First-principles data

SbNbC2, sheet, +2.4% uniaxial strain in its plane, at right angles to a shortest lattice vector, other dimensions held; HSE06@PBE; calculated smallest direct gap 2.305 eV
Ga2 In1 O6 Sc1 (space group R3); PBE; calculated band-gap energy 2.56 eV
t-hafnia, ε_biax = +1.5% in the (001) plane; AM05; electron effective mass m* 0.73 mₑ
Mo1 Nb1 S8 W2 (space group P3m1), ε_biax = -1% in the (0001) plane; PBE+D3(BJ); cell parameter a 3.155 Å; unit-cell parameter c 24.11 Å; ρ_calc 6.496 g/cm3; ⟨d_NN⟩ 2.412 Å; shortest S nearest-neighbour distance 2.400 Å; maximum distance from S to its first-shell neighbors 2.435 Å
Ag2 Cu1 Sn1 (space group P2₁/m), ε_biax = -1.2% in the (001) plane; PBE; average of the two in-plane principal stresses (tension taken as positive) -0.724 GPa
ordered Na₀.₅Li₀.₅TaO₃ (space group R32); HSE06@PBE; calculated band-gap energy 4.88 eV
TaNbO4 (space group P21/c), +3% uniaxial strain along [100]; r2SCAN; maximum distance from O to its first-shell neighbors 2.112 Å; average strain perpendicular to the loading direction -1.172 %
Ta2Nb2AsP3 (space group Cm); PET-MAD-S 1.6 (machine-learned potential); bulk modulus B 169 GPa
F6 Ni1 Rb1 Zn1 (space group Imma); PBE+U; formation energy from the elements -2.45 eV per atom
Br1 I1 Mg1 (space group P3m1), uniaxially strained by +0.8% along [112̄0]; GW (G₀W₀@PBE); calculated band-gap energy 4.84 eV
S2 Se2 V1 W1 (space group P6̄m2), uniaxially strained by +1% along [11̄00]; PBE+D3(BJ); near-Fermi-level density of states (DOS, window half-width ≈ 0.2 eV) 0.422 states/eV per atom; near-E_F spin polarization -45.40 %; maximum spin magnetic moment on a single atom 0.671 Bohr magnetons; E_strain 1.021 meV/atom; uniaxial stress (tension positive) 1.818 GPa
GeSiN2 (space group R3m), +2% biaxial strain in the (0001) plane; PBE+D3(BJ); calculated band-gap energy 1.75 eV
ordered Sn₀.₇₅Si₀.₂₅ (space group P4̄m2), uniaxially strained by +1.6% along [110]; PBEsol; E_strain 1.190 meV/atom; uniaxial stress (tension positive) 0.849 GPa
As2 Ge1 S2 Te2 (space group Imm2), under 4 GPa; r2SCAN; cell parameter a 5.321 Å; lattice parameter b 5.579 Å; unit-cell parameter c 10.96 Å; ρ_calc 5.531 g/cm3; ⟨d_NN⟩ 2.423 Å; shortest Ge nearest-neighbour distance 2.225 Å
As1 Cl2 K1 Sr2 (space group P6̄m2); PBE+D2; average volume per atom 31.9 Å³ per atom
Cd4 Sc1 (space group I4/m), uniaxially strained by -2% along [001]; PBEsol; average strain perpendicular to the loading direction 0.702 %